| formula | system | theory | remark | result |
|---|---|---|---|---|
| gaseous SnClBr2 | name: dibromochlorotin | PBE0-D3(BJ)//ωB97X-D3(BJ) | not checked against measurements | ionization energy without geometry relaxation 9.19 eV; adiabatic ionisation potential (AIP) 8.39 eV; E(neutral) − E(anion) with both at the neutral equilibrium geometry 3.22 eV; electron affinity (adiabatic) 3.94 eV; E(neutral) − E(anion) at the anion's equilibrium geometry 4.31 eV |
| gaseous NiCl2(SMe2) | name: dichloro(dimethyl sulfide)nickel | PBE0-D3(BJ)//ωB97X-D3(BJ) | not checked against measurements | ionization energy without geometry relaxation 9.27 eV; E(neutral) − E(anion) with both at the neutral equilibrium geometry 1.97 eV; electron affinity (adiabatic) 2.08 eV; E(neutral) − E(anion) at the anion's equilibrium geometry 2.23 eV |
| gaseous Ta(NH2)5 | name: pentaamidotantalum | PBE0-D3(BJ)//ωB97X-D3(BJ) | not checked against measurements | ionization energy without geometry relaxation 8.04 eV; adiabatic ionisation potential (AIP) 7.44 eV; electron affinity (adiabatic) -0.08 eV; E(neutral) − E(anion) at the anion's equilibrium geometry 0.46 eV |
| gaseous In(vinyl)2 | name: divinylindium | B2GP-PLYP-D3(BJ)//ωB97X-D3(BJ) | not checked against measurements | ionization energy without geometry relaxation 6.97 eV; adiabatic ionisation potential (AIP) 5.90 eV; E(neutral) − E(anion) with both at the neutral equilibrium geometry 1.01 eV; electron affinity (adiabatic) 1.56 eV; E(neutral) − E(anion) at the anion's equilibrium geometry 1.89 eV |
| gaseous FeI(CO)4 | name: tetracarbonyliodoiron | B2GP-PLYP-D3(BJ)//ωB97X-D3(BJ) | not checked against measurements | ionization energy without geometry relaxation 8.80 eV; adiabatic ionisation potential (AIP) 8.76 eV |
| gaseous SiHBrI | name: bromoiodosilyl radical | ωB97M-V//ωB97X-D3(BJ) | not checked against measurements | ionization energy without geometry relaxation 8.35 eV; E(neutral) − E(anion) with both at the neutral equilibrium geometry 1.85 eV; electron affinity (adiabatic) 2.77 eV; E(neutral) − E(anion) at the anion's equilibrium geometry 3.35 eV |
| gaseous PtCl(CO) | name: carbonylchloroplatinum | r2SCAN-D4//ωB97X-D3(BJ) | not checked against measurements | ionization energy without geometry relaxation 10.18 eV; adiabatic ionisation potential (AIP) 9.81 eV; E(neutral) − E(anion) with both at the neutral equilibrium geometry 3.47 eV; electron affinity (adiabatic) 3.69 eV; E(neutral) − E(anion) at the anion's equilibrium geometry 3.78 eV |
| gaseous AlPhCl2 | name: dichloro(phenyl)aluminium | PBE0-D3(BJ)//ωB97X-D3(BJ) | not checked against measurements | ionization energy without geometry relaxation 9.42 eV; adiabatic ionisation potential (AIP) 9.12 eV; electron affinity (adiabatic) 1.05 eV; E(neutral) − E(anion) at the anion's equilibrium geometry 2.13 eV |